First-principles data

Mg_i in CDO (SiCOH), CH3/Si = 2/3, charge +2, Fermi level at the gap centre, ⟨lowest-energy site⟩ averaged over the simulation cells
functional: HSE06 on r2SCAN geometries
remark: not checked against measurements; the glass is a bond-switching model
E_sol vs. isolated Mg atom: -1.44 eV

amorphous Si3N4, one He atom, at one cell's lowest site, centred 2.7 Å from the nearest atom of the undisturbed glass, closest contact He to N 2.71 Å
functional: r2SCAN+rVV10
remark: not checked against measurements; a learned potential made the glass
incorporation energy relative to the isolated gas species (negative if bound): 0.06 eV
ZPE correction to E_sol: 0.04 eV

cubic Ag [Fm-3m], F–vacancy complex, vacancy creation plus F insertion from a F2 gas reservoir, F–Ag coordination number 12
functional: r2SCAN+rVV10 on rescaled r2SCAN geometries
remark: not checked against measurements; it has a very soft mode at the vacancy, so its vibrations are rough
ZPE-corrected solution energy (ZPE from r2SCAN): -1.76 eV

Cu_i in CDO (SiCOH), CH3/Si = 2/3, q = 0, average of the lowest-energy sites of the cells
functional: DD-PBE0 on r2SCAN geometries
remark: not checked against measurements; the glass is a bond-switching model
E_sol vs. isolated Cu atom: 0.35 eV

sodium interstitial in amorphous ZnSnO3, charge +1, Fermi level at the gap centre, ⟨lowest-energy site⟩ averaged over the simulation cells
functional: PBEsol on r2SCAN geometries
remark: not checked against measurements; a learned potential made the glass
E_sol (ref. bulk Na): -2.76 eV
E_sol vs. isolated Na atom: -3.92 eV

OsAl [Pm-3m], interstitial F, most stable site, F next to 2 Al and 2 Os, F taken from HF with release of H2
functional: r²SCAN
remark: not checked against measurements
solution energy without ZPE correction: 3.97 eV
ZPE-corrected solution energy: 3.92 eV

RuAl [Pm-3m], S trapped at a vacancy of Al, S next to 8 Ru and 6 Al, including the vacancy's formation, S taken from H2S with release of H2, removed Al referred to the pure element
functional: r2SCAN+rVV10 on rescaled r2SCAN geometries
remark: not checked against measurements
solution energy without ZPE correction: 1.40 eV
ZPE-corrected solution energy (ZPE from r2SCAN): 1.30 eV

interstitial Mo atom in a-SiO2 with an OH:Si ratio of 1:6, charge +3, Fermi level at the gap centre, ⟨lowest-energy site⟩ averaged over the simulation cells
functional: HSE06 on r2SCAN geometries
remark: not checked against measurements; the glass is a bond-switching model; the glass settled further in some cells
E_sol vs. isolated Mo atom: 0.72 eV

densified a-SiO2, one H2 molecule, guest in the most stable position of one cell, its centre 3 Å from the nearest atom of the empty glass, nearest guest–host pair H–O at 2.84 Å
functional: rev-vdW-DF2 on r2SCAN+rVV10 geometries
remark: not checked against measurements; the glass is a bond-switching model
incorporation energy relative to the isolated gas species (negative if bound): -0.14 eV

extra Co atom in porous organosilicate glass (SiCOH) with two methyl groups to three Si, q = 0, average of the lowest-energy sites of the cells
functional: DD-PBE0 on r2SCAN geometries
remark: not checked against measurements; the glass is a bond-switching model; this method may prefer other sites
E_sol vs. isolated Co atom: -0.05 eV

Zr [P63/mmc], interstitial Ag
functional: r²SCAN
remark: not checked against measurements
dissolution energy of Ag, referenced to bulk Ag: 2.39 eV

an extra Mo atom in amorphous Ru70Ta30, relaxed from the largest voids, mean over sites
functional: RPBE on r2SCAN geometries
remark: not checked against measurements; a learned potential made the glass
E_sol (ref. bulk Mo): 0.24 eV

cubic Rh [Fm-3m], P–vacancy complex, vacancy creation plus P insertion beside 12 Rh, PH3 dissociating to supply P and give off H2
functional: r2SCAN+rVV10 on rescaled r2SCAN geometries
remark: not checked against measurements; it has a very soft mode at the vacancy, so its vibrations are rough
ZPE-corrected solution energy (ZPE from r2SCAN): -0.72 eV

cubic Ni [Fm-3m], F–vacancy complex, FM state, F 9-fold coordinated to Ni, vacancy formation energy included, F chemical potential from F2(g)
functional: RPBE
remark: not checked against measurements
solution energy without ZPE correction: 0.60 eV
ZPE-corrected solution energy: 0.60 eV

NiAl [Pm-3m], C trapped at a vacancy of Al, C next to 5 Ni and 1 Al, host Ni displaced off the lattice sites, including the vacancy's formation, C taken from diamond, removed Al referred to the pure element
functional: RPBE on rescaled r2SCAN geometries
remark: not checked against measurements
solution energy without ZPE correction: 3.78 eV

WSi2 [I4/mmm], Ag on W's site
functional: RPBE on r2SCAN geometries
remark: not checked against measurements; may not be converged with the cell's size
Ag impurity formation energy, referenced to bulk Ag and bulk W: 3.78 eV